Simulation summary

| crystal | symmetry | system | theory | volume [Å³ per atom] |
|---|---|---|---|---|
| Zn4P6N12S | I-43m, no. 217 | -1.5% strain applied along the [111] axis | PET-OMAD-S+D3(BJ) (machine-learned potential) | 11.6 |
| TiWCo6 | Fm-3m, no. 225 | - | vdW-DF2 | 12.2 |
| CoCuIn | I4mm | - | r2SCAN meta-GGA | 13.8 |
| RbMgCuTe2 | I-4m2 | +3% uniaxial strain along [110] | r2SCAN meta-GGA | 30.4 |